First-principles data

gallium(III) antimonide [F-43m, cubic], under [210] uniaxial tensile stress | DFT (r2SCAN) | initial modulus of elasticity 78 GPa
titanium monoaluminide [P4/mmm, tetragonal], L1₀, uniaxial tension along [110], other stresses relaxed | DFT (r2SCAN) | initial modulus of elasticity 169 GPa